DFT results

CH<sub>3</sub>NCCH/Ru(10-11) was studied in rev-vdW-DF2 (remark: this method missed its lab check), where its formation energy (against CH4(g), NH3(g) and H2(g)) equals 1.97 eV.

P2 adsorbed on Mo(110) was studied in rev-vdW-DF2 (remark: this method missed its lab check; some starts fell apart, so it may be short-lived), where its formation energy (against PH3(g) and H2(g)) equals -3.46 eV.

Within DFT-HSE06, a-InGaZnO<sub>4</sub> with interstitial O (mean over 3 sites with 2 In + 1 Ga + 1 Zn around the defect's anion, Fermi level at the conduction band minimum, against ½O2) (remark: a learned potential made the glass; not checked against measurements, and a related check on crystals missed) is found to have a formation energy (charge -2) of -1.12 eV.